Simulation summary

r²SCAN+rVV10 gives a rutile-type TiO2–HfO2 superlattice with (101) interfaces (1 and 3 cation planes in turn, stress-free, space group Pc, the ideal rutile cell's axes) (remark: not checked against measurements; undoped rutile TiO2 comes out much too soft) a mean polar displacement of Ti along a of 0.142 Å, a mean polar displacement of Ti along b of 0.000 Å and a mean polar displacement of Ti along c of 0.071 Å.